When substitutional N at the O site in low-density amorphous InGaZnO4 (ρ = 5.24 g/cm³) (3-fold O site, pre-defect distances 1.82/1.89 Å to Ga and 2.03 Å to Zn) is calculated with HISS (remark: a learned potential made the glass; not checked against measurements, and a related check on crystals missed; a single hole may be bound too weakly; one site in one model), the effective Hubbard correlation energy U of the defect is 1.22 eV.
We ran r²SCAN+rVV10 on the reaction O-H* + AlCl3 → O-AlCl2* + HCl (first ligand exchange) on hydroxylated monoclinic HfO2(-111), with 2.3 terminal OH and 2.3 bridging OH per nm² (1.31 nm² cell) (remark: not checked against measurements) and found that its ΔE_rxn (separated reactants → separated products, best site found) is -2.20 eV.
We ran r²SCAN+rVV10 on one HF molecule in a-Si:H with 10 at.% H (H12Si108 model) (most stable site in a single supercell, center 2.31 Å from the nearest unperturbed host atom, shortest guest–host distance d(H–H) = 1.51 Å, static) (remark: a learned potential made the glass; for the intact gas, which may also react with the glass) and found that its highest harmonic frequency from the guest-only partial Hessian is 3550 1/cm, its 2nd highest harmonic vibrational wavenumber of the guest in the rigid glass is 440 1/cm, its 3rd largest harmonic wavenumber of the guest species with the host immobilized is 390 1/cm, its ω_harm of the guest (4th highest mode, fixed host) is 170 1/cm, its ω_harm of the guest (5th highest mode, fixed host) is 80 1/cm and its ω_harm of the guest (6th highest mode, fixed host) is 70 1/cm.
When pyrrole adsorbed on bare Ge(100), with buckled dimers (p(2×2)) (coverage 0.78 per nm², intact) is calculated with RPBE-D3//r²SCAN+rVV10 (remark: the same calculation in r2SCAN+rVV10 missed its lab check), the adsorption energy, negative when adsorption is favourable is -0.72 eV.
When aqueous C6H12NO4⁻ (singlet, protonated at alcohol O ×2; ligand, in any protonation state: bicinate) is calculated with B3LYP-D4/C-PCM with 12 explicit outer waters, the average number of solute–outer water hydrogen bonds with the solute as donor is 0.0 and the average number of H-bonds accepted from outer-shell waters is 7.
We ran r²SCAN+rVV10 on zinc blende AlN doped with 8.33% Sc on the cation sites (fully relaxed, single Al44Sc4N48 SQS) (remark: the same calculation in HSE06 missed its lab check) and found that its computed band gap E_g (counting any defect levels) is 3.77 eV.
When the Mg + Os system (two neutral atoms in free space) (lowest state found, referenced to the free atoms) is calculated with scalar-relativistic ωB97M-V (remark: not checked against measurements), the interaction energy at a separation of 0.25 Å is 8632.4 eV, the interaction energy at a separation of 0.3 Å is 5493.3 eV, the interaction energy at a separation of 0.35 Å is 3676.3 eV, the interaction energy at a separation of 0.4 Å is 2561.5 eV, the interaction energy at a separation of 0.45 Å is 1831.8 eV and the interaction energy at a separation of 0.5 Å is 1328.3 eV.
We ran DFT-r2SCAN on full-Heusler LiIrGa2 (remark: not checked against measurements) and found that its ballistic conductance per unit area across the (001) plane is 0.916 ×10¹⁵ S/m², its ballistic conductance per unit area across the (110) plane is 0.896 ×10¹⁵ S/m², its ballistic conductance per unit area across the (111) plane is 0.903 ×10¹⁵ S/m² and its mean ballistic G/A, averaged over all planes is 0.906 ×10¹⁵ S/m².
We ran B3LYP-D4/C-PCM on the second transition state in the aqueous cleavage of the Sn-O bond of Sn(OH)3-OIn(OH)2(H2O) (a cluster model of an oxide of In, Ga, Zn or Sn, such as IGZO or ITO) by H3PO4 (3 further explicit waters, etchant at 1 mol/L, a path on which the metal first binds the new group; at this point: Sn-O forms) and found that its Sn–O distance to the leaving group is 2.125 angstrom, its magnitude of the imaginary frequency ν‡ is 52 1/cm, its forming Sn–O bond distance is 2.947 angstrom and its angle between the forming bond and the leaving-group bond is 80 °.
When tetrakis(dimethylamido)hafnium adsorbed on a full inhibitor layer of bis(dimethylamino)dimethylsilane (bound by SiMe2(NMe2)2 + H* → SiC4H12N* + C2H7N; 2.3 per nm²), less one molecule per cell, on hydroxylated m-ZrO2(-111) with 4.5 bridging OH/nm² (lateral cell area 1.33 nm², under 10 Pa of gas) is calculated with transition-state theory on optB88-vdW//r²SCAN+rVV10 (remark: not checked against measurements; with estimated vibrations), the log10(θ) at adsorption-desorption equilibrium for the intact molecule, 250 °C, reactions ignored is -3.0.
When gaseous Ga(dmae) (name: (2-dimethylaminoethoxo)gallium) is calculated with PBE0-D3(BJ)//ωB97X-D3(BJ) (remark: not checked against measurements), the vertical IP is 7.74 eV and the ionization energy (adiabatic) is 7.44 eV.
We ran DFT-PBEsol on layered hexagonal (held flat) GaN with Ca on 25% of the cation sites and Zr on 25% of the cation sites (stress-free, one quasi-random Ga24Ca12Zr12N48 cell) (remark: the same calculation in HSE06 missed its lab check) and found that its computed band gap E_g (counting any defect levels) is 1.16 eV.
When *CH3NH → *CH3N + *H over Ru(10-11) is calculated with r²SCAN+rVV10//rev-vdW-DF2 (remark: not checked against measurements), the reaction energy E_rxn, non-interacting separate adsorbates is -0.88 eV.
When charge-compensated W-doped polar orthorhombic HfO2 (Pca2_1) with W on 12.5% and vacancies on 6.25% of the cation sites (fully relaxed, single Hf26W4O64 SQS) is calculated with HSE06 on r²SCAN+rVV10 geometries (remark: not checked against measurements), the computed band gap E_g (counting any defect levels) is 4.26 eV.
We ran r²SCAN+rVV10 on magnesium- and titanium-codoped wurtzite AlN, with 8.33% and 8.33% of cation sites occupied, respectively ((0001) film, equibiaxial strain +3%, one SQS realization, cell contents Al40Mg4Ti4N48) (remark: this method missed its lab check) and found that its ε_xx^∞ (x ⊥ c) is 4.67 and its high-frequency dielectric constant parallel to the c axis is 4.99.
When Se on O's site in alpha-quartz SiO2 in P3221 (net spin 1 μB at charge -1 and 0 μB at charge -2, in a metastable form at charge -2) is calculated with DFT-r2SCAN (remark: one charge is never the lowest (negative U); it has rearranged away from the named sites; one charge would lose its carrier to a band; from an extrapolated curve; such values missed their lab check), the E(q = -2, R_eq of q = -1) − E(q = -2, R_eq of q = -2) is 1.62 eV.
When an In atom (neighbours O at 2.13, 2.13, 2.18, 2.22, 2.23 and 2.29 Å; nearest metal Ga at 3.10 Å) in amorphous phase of In-Ga-Zn-O with 10:1:1 cation stoichiometry (pristine, quenched model 2) is calculated with r²SCAN ΔSCF (remark: not checked against measurements; a learned potential made the glass), the In 3d BE shift vs. mean In BE of the defect-free film is 0.16 eV.
When the reaction Ge2H6(g) → GeH3* + GeH3* (dissociative adsorption) at the two atoms of one dimer (bare Si and bare Si) on otherwise H-covered Si(001)-2×1, with one Ga atom just under the site (2.36 nm² cell) is calculated with r²SCAN+rVV10 (remark: this method missed its lab check on barriers), the E_a (relative to the adsorbed state) is 0.52 eV, the saddle-point energy relative to the separated reactants is 0.06 eV and the effective energy barrier (largest climb from any state to any later state on the path) is 0.52 eV.
When the gas-phase dissociative ionization e⁻ + Si(OMe)3(O2CH) → Si(OMe)2(O2CH)⁺ + OCH3 + 2 e⁻ is calculated with B2GP-PLYP-D3(BJ)//ωB97X-D3(BJ) (remark: not checked against measurements), the thermochemical threshold at 0 K is 11.00 eV.
We ran r²SCAN-D4/SMD//B3LYP-D4 on F⁻-mediated splitting of GeH3-SnH3 (GeSn model cluster) at its Ge–Sn bond under aqueous conditions (3 more waters included explicitly, 1 mol dm⁻³ etchant, proceeds directly with no adduct) (remark: this method missed its lab check) and found that its free energy of the pre-reaction complex with respect to the isolated reactants at 25 °C is 32.4 kJ mol⁻¹, its Gibbs energy of the first transition state relative to the separated reactants (Ge-F forms, Ge-O forms and Ge-Sn breaks, 25 °C) is 117.3 kJ/mol, its ΔG(INT) relative to isolated reactants (bond cleaved, new group on central atom, T = 25 °C) is 101.3 kJ mol⁻¹, its ΔG of TS2 vs. separated reactants (H transfer, 25 °C) is 131.4 kJ mol⁻¹ and its relative Gibbs energy of the post-reaction complex (25 °C, separated reactants as zero) is 81.3 kJ mol⁻¹.
When Cd replacing In in InAl7N8 in Cm, No. 8 (chemically ordered alloy) is calculated with DFT-HSE06 (remark: a lower state may be missing; not checked against measurements), the zero-phonon line for electron capture in charge state 0 is 3.56 eV, the relaxation energy for electron capture in charge state 0 is 0.47 eV, the avg. phonon energy (e⁻ capture at q = 0) is 78 meV, the lower bound on the HR factor for electron capture at charge 0 is 6.0, the classical barrier for nonradiative electron capture in the 0 charge state is 5.11 eV and the vertical emission energy for radiative electron capture by the 0 state is 3.10 eV.
When a shorted capacitor of polar (Pca21) HfO2 (001) between V-ended VN(111) electrodes (8 cation planes thick, rock-salt VN strained to fit the film, abrupt single-domain model, polarization counted from cubic fluorite) is calculated with LDA on r²SCAN+rVV10 geometries (remark: the same calculation in HSE06 missed its lab check), the φ_Bn at the interface where P points from the electrode into the film is 1.23 eV, the electron barrier height for polarization directed toward the interface is 1.54 eV, the Schottky barrier for holes Φ_Bp (P away from the contact) is 3.10 eV and the Schottky barrier for holes Φ_Bp (P toward the contact) is 2.79 eV.
We ran r²SCAN+rVV10 on the 6-cation-layer unsupported (001) slab of anatase TiO2 (space group I41/amd) (2×2 cell, with 1 × (O replaced by 2 Cl) on each face per 57 Å² cell) (remark: not checked against measurements) and found that its average bond length d of surface Cl atoms with 1 cation neighbor is 2.24 angstrom, its mean q_Bader of surface Cl bound to 1 cation is -0.57 e, its average surface M–Cl_2c bond length is 2.47 angstrom, its average net atomic charge (Bader) of surface chlorine with 2 cation neighbors is -0.63 e, its average surface M–O_2c bond length is 1.88 angstrom and its average net atomic charge (Bader) of surface oxygen with 2 cation neighbors is -1.06 e.
We ran ωB97M-V//r²SCAN+rVV10 on acetylacetone (enol) adsorbed on bare α-MoO3(010) (adsorbed as the whole molecule, 0.77 per square nanometre) and found that its adsorption energy, negative when adsorption is favourable is -0.46 eV.
We ran DFT-HSE06 on monoclinic (P21/c) Hf0.5Zr0.5O2 with Ti on 37.5% of the cation sites (stress-free, one quasi-random Ti12Hf10Zr10O64 cell) (remark: not checked against measurements) and found that its pseudocubic lattice parameter, shortest axis is 5.028 angstrom, its intermediate pseudocubic lattice parameter is 5.051 angstrom and its max(a_pc, b_pc, c_pc) is 5.271 angstrom.
When the gas-phase oxidative addition Pt(CH3)2 + HI → PtH(CH3)2I is calculated with ωB97X-D3(BJ), the ΔS_rxn at 298 K and 1 bar is -134.7 J/(mol K) and the ΔZPE of reaction is 14.5 kJ mol⁻¹.
When H interstitial in amorphous Ga2O3 is calculated with HSE06 (relaxed in HSE06) (remark: a learned potential made the glass; not checked against measurements; some of its traps are shallow in r2SCAN, and may ionise in a larger cell), the standard deviation over sites of the energy difference ΔE (hydroxyl adjacent to two trapped electrons minus hydride) at charge -1 is 0.45 eV.
When N on O's site in HfZrO4 in Pc (polar orthorhombic phase, Hf and Zr in alternate (001) planes, charge +2, spin 1/2, on the O site with 2 Hf and 1 Zr at a mean 2.11 Å, about C1 symmetry, nucleus: O with 1 N at 1.38 Å, 2 Hf at 2.21 to 2.29 Å and 1 Zr at 2.45 Å, 1.38 Å from the atom with the most spin) is calculated with DFT-HSE06, the ¹⁷O Fermi contact term is -13.2 MHz, the anisotropic part b of the ¹⁷O hyperfine interaction (A∥ = a_iso + 2b) is -25.3 MHz, the oxygen-17 quadrupole coupling constant (QCC) is -11.2 MHz, the quadrupole asymmetry parameter is 0.44, the Voronoi atomic spin population ρ is 0.137 electrons and the net s-electron spin within the atom's projector augmented-wave sphere is 0.002 electrons.
We ran HSE06-D3(BJ)//r²SCAN+rVV10 on the reaction Zn(CH3)2(g) + H* → ZnCH3* + CH4(g) (exchange with a surface group; the molecule's C atom bonds to the surface group's H atom, and the rest of the molecule stays on the surface) at a surface P atom on InP(001)-(2×2), H-covered (one H adsorbed on each dimer, 1.39 nm² slab cell) (remark: not checked against measurements) and found that its E_a (relative to the adsorbed state) is 1.13 eV, its saddle-point energy relative to the separated reactants is 0.43 eV, its activation energy of the reverse reaction starting from the adsorbed products is 1.94 eV and its overall energy barrier including desorption (largest rise from any state to a later one) is 1.13 eV.
When gaseous GeH3I⁻ (doublet, anion of: iodogermane) is calculated with ωB97X-D3(BJ), the shortest Ge–H bond length (central atom to ligand) is 1.560 angstrom, the longest centre–ligand distance r_max(Ge–H) is 1.593 angstrom, the d(Ge–I) is 3.050 angstrom, the narrowest H–Ge–H angle is 102 °, the largest ∠H–Ge–H is 104 ° and the smallest ∠(H–Ge–I) is 99 °.
When an In atom (bonded to 5 O; 2.94 Å from the defect) at an O vacancy holding one H (charge +1; as H on metal; the missing O was bonded to 2 In and 2 Zn; nearest metals Zn at 1.9 Å, In at 2.1 Å, In at 2.9 Å, Zn at 3.1 Å and Ga at 3.1 Å) in amorphous phase of In-Ga-Zn-O with 3:1:2 cation stoichiometry is calculated with DFT-r2SCAN (remark: such values missed their lab check, which had only other elements; a learned potential made the glass), the indium-115 quadrupolar coupling C_Q is 253 MHz and the η (EFG) is 0.27.
When the reaction Hf-O + HF → Hf-F + H-O of one molecule with one Hf-O bond in amorphous Hf2Si2O5N2 (at one 2.23 Å bond picked as typical, with the attacked Hf bonded to 3 O and 2 N, and the leaving O to 1 Si and 2 Hf at angles of 117° and 129° to the bond) is calculated with r²SCAN+rVV10 (remark: this method missed its lab check on reaction energies; a learned potential made the glass; other bonds change too; the search is unsure in glasses with a metal; the molecule falls apart with no barrier), the Gibbs free energy of reaction at 25 °C with each gas at 1 bar is 0.50 eV, the Gibbs free energy of reaction at 400 °C with each gas at 1 bar is 1.11 eV and the Gibbs free energy of reaction at 900 °C with each gas at 1 bar is 1.90 eV.